Computed values

When an inhibitor layer of aniline (bound by aniline → C6H6N* + H*, opening a bond of the surface) on methylated amorphous SiO2 as a model for SiOCH, with 2.8 Si–CH3 nm⁻² and 1.4 OH nm⁻² (1.45 nm² surface unit cell) is calculated with r2SCAN+rVV10 (remark: this method missed its lab check on layers' densities and losses; one patch of a glass that a learned potential made; sensitive to the site; the slab may have a lower form; this layer may not form), the saturation coverage, until sites run out or further molecules gain over 0.8 eV less than the first is 4.1 molecules per nm².
We ran optB88-vdW//r2SCAN+rVV10 on an inhibitor layer of 2,2,6,6-tetramethyl-3,5-heptanedione (enol) (bound by Hthd → C11H19O2* + ½ H2) on bare Cu(111) (1.48 nm² cell) (remark: r2SCAN+rVV10 missed its lab check on layers' densities and losses) and found that its saturation coverage, until sites run out or further molecules gain over 0.5 eV less than the first is 1.3 molecules per nm².
We ran rev-vdW-DF2//r2SCAN+rVV10 on an inhibitor layer of bis(dimethylamino)dimethylsilane (bound by SiMe2(NMe2)2 + H* → SiC4H12N* + C2H7N) on β-Si3N4(0001) surface with OH and NH densities of 6.0 and 6.0 nm⁻², respectively (1.50 nm² surface unit cell) (remark: r2SCAN+rVV10 missed its lab check on layers' densities and losses; the slab has a lower form) and found that its saturation coverage, until sites run out or further molecules gain over 0.6 eV less than the first is 2.0 molecules per nm².
We ran HSE06-D3(BJ)//r2SCAN+rVV10 on an inhibitor layer of hexafluoroacetylacetone (enol) (bound by Hhfac + OH* → C5HO2F6* + H2O) on amorphous HfO2 with 6.7 OH per nm² (1.19 nm² cell) (remark: r2SCAN+rVV10 missed its lab check on layers' densities and losses; one patch of a glass that a learned potential made) and found that its saturation coverage, until sites run out or further molecules gain over 0.6 eV less than the first is 2.5 molecules per nm².
When an inhibitor layer of ethanethiol (bound by EtSH → C2H5S* + ½ H2) on bare TiN(100) (1.78 nm² cell) is calculated with rev-vdW-DF2//r2SCAN+rVV10 (remark: r2SCAN+rVV10 missed its lab check on layers' densities and losses), the saturation coverage, until sites run out or further molecules gain over 0.6 eV less than the first is 5.0 molecules per nm².
We ran RPBE//r2SCAN+rVV10 on an inhibitor layer of benzotriazole (bound by benzotriazole → C6H5N3*) on clean W(110) surface (1.48 nm² surface unit cell) (remark: r2SCAN+rVV10 missed its lab check on layers' densities and losses; sensitive to the site) and found that its saturation coverage, until sites run out or further molecules gain over 2.0 eV less than the first is 2.0 molecules per nm².
We ran rev-vdW-DF2//r2SCAN+rVV10 on an inhibitor layer of 3-hexyne (bound by hexyne → C6H9* + ½ H2) on bare Mo(110) (1.54 nm² cell) (remark: r2SCAN+rVV10 missed its lab check on layers' densities and losses) and found that its saturation coverage, until sites run out or further molecules gain over 2.0 eV less than the first is 3.3 molecules per nm².
We ran optB88-vdW//r2SCAN+rVV10 on an inhibitor layer of 1,3-diisopropylimidazol-2-ylidene (bound by IiPr → IiPr*) on a-Al2O3 with a surface OH coverage of 7.2 per nm² (1.11 nm² surface unit cell) (remark: r2SCAN+rVV10 missed its lab check on layers' densities and losses; one more molecule would fit; one patch of a glass that a learned potential made; the slab has a lower form) and found that its saturation coverage, until sites run out or further molecules gain over 0.5 eV less than the first is 0.9 molecules per nm².
We ran optB88-vdW//r2SCAN+rVV10 on an inhibitor layer of aniline (bound by aniline → C6H6N* + ½ H2) on clean Ru(0001) surface (1.57 nm² surface unit cell) (remark: r2SCAN+rVV10 missed its lab check on layers' densities and losses) and found that its saturation coverage, until sites run out or further molecules gain over 2.0 eV less than the first is 2.5 molecules per nm².
We ran rev-vdW-DF2//r2SCAN+rVV10 on an inhibitor layer of butanethiol (bound by BuSH + OH* → C4H9S* + H2O) on a-TiO2 with a surface OH coverage of 4.1 per nm² (1.46 nm² surface unit cell) (remark: r2SCAN+rVV10 missed its lab check on layers' densities and losses; one patch of a glass that a learned potential made; the full layer is unfavourable at 200 °C and 100 Pa) and found that its saturation coverage, until sites run out or further molecules gain over 0.6 eV less than the first is 3.4 molecules per nm².